Calculations on a dilute Cu solute in V6CN (P-1) with r²SCAN yield a solution enthalpy ΔH_sol of copper of 1.90 eV, a heat of solution of copper at its solubility limit of 1.90 eV, a change in supercell volume due to one Cu atom of -0.5 Å^3 and an excess of the dissolution enthalpy at saturation over its element-referenced value of 0.00 eV. With r²SCAN, we obtain for a dilute solid solution of copper in CoNi (Pmma) a solution enthalpy ΔH_sol of copper of 0.48 eV, a heat of solution of copper at its solubility limit of 0.48 eV, a change in supercell volume due to one Cu atom of 1.1 Å^3 and an excess of the dissolution enthalpy at saturation over its element-referenced value of 0.00 eV. Calculations on a dilute solid solution of copper in FeB3 (C2/m) with r²SCAN yield a solution enthalpy ΔH_sol of copper of 1.71 eV, a heat of solution of copper at its solubility limit of 1.71 eV, a change in supercell volume due to one Cu atom of 4.6 Å^3 and an excess of the dissolution enthalpy at saturation over its element-referenced value of 0.00 eV. Calculations on a dilute Cu solute in Hf3VC4 (C2/m) with r²SCAN yield a solution enthalpy ΔH_sol of copper of 1.93 eV, a heat of solution of copper at its solubility limit of 1.93 eV, a change in supercell volume due to one Cu atom of 9.6 Å^3 and an excess of the dissolution enthalpy at saturation over its element-referenced value of 0.00 eV. Calculations on a dilute solid solution of copper in Ti3WC4 (P63/mmc) with r²SCAN yield a solution enthalpy ΔH_sol of copper of 3.22 eV, a heat of solution of copper at its solubility limit of 3.22 eV, a change in supercell volume due to one Cu atom of 9.3 Å^3 and an excess of the dissolution enthalpy at saturation over its element-referenced value of 0.00 eV. With r²SCAN, we obtain for a dilute Cu solute in MnCo10B3 (Fm-3m) a solution enthalpy ΔH_sol of copper of 0.40 eV, a heat of solution of copper at its solubility limit of 0.40 eV, a change in supercell volume due to one Cu atom of 0.4 Å^3 and an excess of the dissolution enthalpy at saturation over its element-referenced value of 0.00 eV. With r²SCAN, we obtain for a dilute solid solution of copper in FeB-type ZrGe a solution enthalpy ΔH_sol of copper of 0.38 eV, a heat of solution of copper at its solubility limit of 0.55 eV, a change in supercell volume due to one Cu atom of -1.9 Å^3 and an excess of the dissolution enthalpy at saturation over its element-referenced value of 0.16 eV. With r²SCAN, we obtain for a dilute solid solution of copper in TaW4 (I4/mmm) a solution enthalpy ΔH_sol of copper of 1.71 eV, a heat of solution of copper at its solubility limit of 1.71 eV, a change in supercell volume due to one Cu atom of -2.4 Å^3 and an excess of the dissolution enthalpy at saturation over its element-referenced value of 0.00 eV. With r²SCAN, we obtain for a dilute solid solution of copper in W2B3 (Pnma) a solution enthalpy ΔH_sol of copper of 2.37 eV, a heat of solution of copper at its solubility limit of 2.37 eV, a change in supercell volume due to one Cu atom of -0.6 Å^3 and an excess of the dissolution enthalpy at saturation over its element-referenced value of 0.00 eV. Calculations on a dilute solid solution of copper in VRe4C3 (P-6m2) with r²SCAN yield a solution enthalpy ΔH_sol of copper of 1.91 eV, a heat of solution of copper at its solubility limit of 1.91 eV, a change in supercell volume due to one Cu atom of 0.5 Å^3 and an excess of the dissolution enthalpy at saturation over its element-referenced value of 0.00 eV. Calculations on a dilute solid solution of copper in W17Re12 (I-43m) with r²SCAN yield a solution enthalpy ΔH_sol of copper of 0.64 eV, a heat of solution of copper at its solubility limit of 0.64 eV, a change in supercell volume due to one Cu atom of -3.5 Å^3 and an excess of the dissolution enthalpy at saturation over its element-referenced value of 0.00 eV. With r²SCAN, we obtain for a dilute solid solution of copper in HfZr4N (C2/c) a solution enthalpy ΔH_sol of copper of 0.79 eV, a heat of solution of copper at its solubility limit of 1.39 eV, a change in supercell volume due to one Cu atom of -8.3 Å^3 and an excess of the dissolution enthalpy at saturation over its element-referenced value of 0.60 eV. Calculations on a dilute solid solution of copper in HfTaNbC3 (P3m1) with r²SCAN yield a solution enthalpy ΔH_sol of copper of 2.90 eV, a heat of solution of copper at its solubility limit of 2.90 eV, a change in supercell volume due to one Cu atom of 8.7 Å^3 and an excess of the dissolution enthalpy at saturation over its element-referenced value of 0.00 eV. Calculations on a dilute Cu solute in Nb4Al4Si4C11 (P3m1) with r²SCAN yield a solution enthalpy ΔH_sol of copper of 2.31 eV, a heat of solution of copper at its solubility limit of 2.48 eV and a change in supercell volume due to one Cu atom of -0.6 Å^3. With r²SCAN, we obtain for a dilute solid solution of copper in ordered W0.75Mo0.25 (Cmcm) a solution enthalpy ΔH_sol of copper of 1.38 eV, a heat of solution of copper at its solubility limit of 1.38 eV, a change in supercell volume due to one Cu atom of -3.1 Å^3 and an excess of the dissolution enthalpy at saturation over its element-referenced value of 0.00 eV. With r²SCAN, we obtain for a dilute solid solution of copper in Hf2ZrNbWC5 (P63mc) a solution enthalpy ΔH_sol of copper of 2.87 eV and a heat of solution of copper at its solubility limit of 2.87 eV. Calculations on a dilute solid solution of copper in Ti8N7 (C2/m) with r²SCAN yield a solution enthalpy ΔH_sol of copper of 2.72 eV, a heat of solution of copper at its solubility limit of 2.72 eV, a change in supercell volume due to one Cu atom of -0.1 Å^3 and an excess of the dissolution enthalpy at saturation over its element-referenced value of 0.00 eV. With r²SCAN, we obtain for a dilute Cu solute in Hf2Rh5Ga (Pbam) a solution enthalpy ΔH_sol of copper of -0.28 eV, a heat of solution of copper at its solubility limit of -0.27 eV, a change in supercell volume due to one Cu atom of -1.3 Å^3 and an excess of the dissolution enthalpy at saturation over its element-referenced value of 0.01 eV. Calculations on a dilute solid solution of copper in ScTi4N4 (C2/c) with r²SCAN yield a solution enthalpy ΔH_sol of copper of 3.08 eV, a heat of solution of copper at its solubility limit of 3.16 eV, a change in supercell volume due to one Cu atom of 9.7 Å^3 and an excess of the dissolution enthalpy at saturation over its element-referenced value of 0.07 eV. With r²SCAN, we obtain for a dilute solid solution of copper in Ta2BN (Cmcm) a solution enthalpy ΔH_sol of copper of 1.48 eV, a heat of solution of copper at its solubility limit of 1.48 eV, a change in supercell volume due to one Cu atom of -0.2 Å^3 and an excess of the dissolution enthalpy at saturation over its element-referenced value of 0.00 eV. Calculations on a dilute solid solution of copper in YCo2B2 (I4/mmm) with r²SCAN yield a solution enthalpy ΔH_sol of copper of 0.87 eV, a heat of solution of copper at its solubility limit of 1.04 eV, a change in supercell volume due to one Cu atom of -0.7 Å^3 and an excess of the dissolution enthalpy at saturation over its element-referenced value of 0.17 eV. Calculations on a dilute solid solution of copper in ordered Ta0.5Nb0.5C (P63/mmc) with PBEsol yield a solution enthalpy ΔH_sol of copper of 3.09 eV, a heat of solution of copper at its solubility limit of 3.09 eV, a change in supercell volume due to one Cu atom of 8.6 Å^3 and an excess of the dissolution enthalpy at saturation over its element-referenced value of 0.00 eV. Calculations on a dilute solid solution of copper in Na14Li (I4/m) with r²SCAN yield a solution enthalpy ΔH_sol of copper of 1.24 eV, a heat of solution of copper at its solubility limit of 1.30 eV, a change in supercell volume due to one Cu atom of -40.1 Å^3 and an excess of the dissolution enthalpy at saturation over its element-referenced value of 0.07 eV. Calculations on a dilute Cu solute in Co2C (Pnnm) with r²SCAN yield a solution enthalpy ΔH_sol of copper of 0.45 eV, a heat of solution of copper at its solubility limit of 0.45 eV, a change in supercell volume due to one Cu atom of 1.2 Å^3 and an excess of the dissolution enthalpy at saturation over its element-referenced value of 0.00 eV. With r²SCAN, we obtain for a dilute solid solution of copper in HfW7 (Im-3m) a solution enthalpy ΔH_sol of copper of 1.52 eV, a heat of solution of copper at its solubility limit of 1.59 eV, a change in supercell volume due to one Cu atom of -5.6 Å^3 and an excess of the dissolution enthalpy at saturation over its element-referenced value of 0.07 eV. With r²SCAN, we obtain for a dilute solid solution of copper in Ti4CrC5 (I4/m) a solution enthalpy ΔH_sol of copper of 2.47 eV, a heat of solution of copper at its solubility limit of 2.47 eV, a change in supercell volume due to one Cu atom of 7.9 Å^3 and an excess of the dissolution enthalpy at saturation over its element-referenced value of 0.00 eV. Calculations on a dilute solid solution of copper in W2Co (P42/mnm) with r²SCAN yield a solution enthalpy ΔH_sol of copper of 0.33 eV, a heat of solution of copper at its solubility limit of 0.33 eV, a change in supercell volume due to one Cu atom of 0.8 Å^3 and an excess of the dissolution enthalpy at saturation over its element-referenced value of 0.00 eV. Calculations on a dilute solid solution of copper in VCrCo2 (Fm-3m) with r²SCAN yield a solution enthalpy ΔH_sol of copper of 0.38 eV, a heat of solution of copper at its solubility limit of 0.38 eV, a change in supercell volume due to one Cu atom of -2.1 Å^3 and an excess of the dissolution enthalpy at saturation over its element-referenced value of 0.00 eV. With r²SCAN, we obtain for a dilute solid solution of copper in TiVB2C (R3m) a solution enthalpy ΔH_sol of copper of 2.15 eV, a heat of solution of copper at its solubility limit of 2.15 eV, a change in supercell volume due to one Cu atom of 9.0 Å^3 and an excess of the dissolution enthalpy at saturation over its element-referenced value of 0.00 eV. Calculations on a dilute solid solution of copper in HfNbC2 (R-3m) with r²SCAN yield a solution enthalpy ΔH_sol of copper of 2.91 eV, a heat of solution of copper at its solubility limit of 2.91 eV, a change in supercell volume due to one Cu atom of 8.8 Å^3 and an excess of the dissolution enthalpy at saturation over its element-referenced value of 0.00 eV. Calculations on a dilute solid solution of copper in TiW8 (I4/mmm) with r²SCAN yield a solution enthalpy ΔH_sol of copper of 1.78 eV, a heat of solution of copper at its solubility limit of 1.80 eV, a change in supercell volume due to one Cu atom of -2.3 Å^3 and an excess of the dissolution enthalpy at saturation over its element-referenced value of 0.02 eV. With r²SCAN, we obtain for a dilute solid solution of copper in FeCo2 (P4/mmm) a solution enthalpy ΔH_sol of copper of 0.23 eV, a heat of solution of copper at its solubility limit of 0.23 eV, a change in supercell volume due to one Cu atom of 0.4 Å^3 and an excess of the dissolution enthalpy at saturation over its element-referenced value of 0.00 eV.